compound	symmetry	system	theory	remark	result
monoclinic InZnBa	C2/m, monoclinic	-	HSE06	-	heat of formation -0.37 eV atom⁻¹
cubic beryllium peroxide	Pa3̄, cubic	ε_biax = +2% in the (001) plane	r²SCAN	-	density ρ 3.404 g/cm^3; mean nearest-neighbour (NN) spacing 1.568 Å; smallest first-neighbour distance of beryllium 1.780 Å; longest center-to-vertex distance in the Be coordination polyhedron 1.861 Å; lattice strain Δd/d0 of the (001) planes -1.617 %
monoclinic In₃Se₂S₂	C2/m, monoclinic	ε_biax = -1.5% in the (001) plane	r²SCAN	without LO-TO splitting	highest Γ-point phonon frequency 235 cm⁻¹
tetragonal Zr₂As	I4/mmm, tetragonal	-	LDA	-	theoretical energy band gap 0.00 eV
tetragonal MoCs₂OBr₅	I4mm, tetragonal	ε_biax = +3% in the (001) plane	HSE06	-	theoretical energy band gap 2.61 eV
cubic Mg₃BaO₄	Pm3̄m, cubic	-	r2SCANh	-	theoretical energy band gap 1.58 eV
Al3As2Sb	I-4m2	-4.5% biaxial strain in the (001) plane	DD-r2SCANH	-	theoretical Eg^dir 2.091 eV
tetragonal AuAgCo₄Hf₂	I4/mmm, tetragonal	-	MS-B86bl	-	DOS near EF (about ±0.4 eV) 0.377 states/eV per atom; spin polarisation near the Fermi level -68.35 %; largest atomic spin magnetic moment 0.719 μ_B; HfCo₂Au–HfCo₂Ag mixing energy (P4/mmm endmembers as reference) -0.735 meV per atom